First-principles data

MnCo3Si6 in Immm, orthorhombic, neutral vacancy on the Mn sublattice, Mn-rich; DFT (r2SCAN); formation energy -0.15 eV
Cd2GeAs4 in Pnma, orthorhombic, neutral vacancy on the Cd sublattice, Cd-rich; DFT (r2SCAN); formation energy 1.40 eV
K7LiPb8O12 in R3, neutral Pb vacancy, Pb-rich; DFT (r2SCAN); formation energy 2.65 eV
Ac3BiSe3 in R3c, rhombohedral, neutral vacancy on the Se sublattice, Se-rich; DFT (r2SCAN); formation energy 4.57 eV
Sc6Ti20IrN27 in Fm-3m, cubic, neutral vacancy on the N sublattice, N-rich; DFT (r2SCAN); formation energy 1.70 eV
K2Os2O9 in P-1, triclinic, neutral vacancy on the O sublattice, O-rich; DFT (r2SCAN); formation energy 0.45 eV
PtTi15O32 in P1, triclinic, neutral vacancy on the O sublattice, O-rich; DFT (r2SCAN); formation energy 2.20 eV
CdAl4O7 in C2/c, monoclinic, neutral vacancy on the O sublattice, O-rich; DFT (r2SCAN); formation energy 6.12 eV